Calculated properties

hafnium zirconium molybdenum nitride (HfZrMoN3) (#186) was studied in optB88-vdW, where its density of states within about 0.4 eV of the Fermi energy equals 0.469 states/eV per atom.
Sn4S2Se5Te (P3m1) was studied in optB88-vdW, where its density of states within about 0.4 eV of the Fermi energy equals 0.181 states/eV per atom.
the W-Ru compound WRu (#2) was studied in DFT (r2SCAN), where its density of states within about 0.4 eV of the Fermi energy equals 0.725 states/eV per atom, its directionally averaged bare plasma frequency equals 5.393 eV and its (ρλ)_avg over directions equals 10.01 10⁻¹⁶ Ω m².
Within optB86b-vdW, scandium gallium silicide (Sc3GaSi2) (#71) is found to have a density of states within about 0.4 eV of the Fermi energy of 0.554 states/eV per atom.
Within DFT (r2SCAN), ordered Sc2Te1.75S1.25 (#5) (at the lattice parameters of Sc8Se7S5) is found to have a density of states within about 0.4 eV of the Fermi energy of 0.077 states/eV per atom.
Sn2CAs4 (#41) was studied in DFT (r2SCAN), where its density of states within about 0.4 eV of the Fermi energy equals 0.175 states/eV per atom.
ordered Mg0.5Zn0.5ZrBi (#74) was studied in optPBE-vdW, where its density of states within about 0.4 eV of the Fermi energy equals 0.496 states/eV per atom and its ΔE_mix vs. P4/nmm MgZrBi and P4/nmm ZnZrBi equals 7.140 meV per atom.
Within DFT (PBEsol), Ti6HfSiC4 (#187) (at the lattice parameters of Ti6AlSiC4) is found to have a density of states within about 0.4 eV of the Fermi energy of 0.427 states/eV per atom.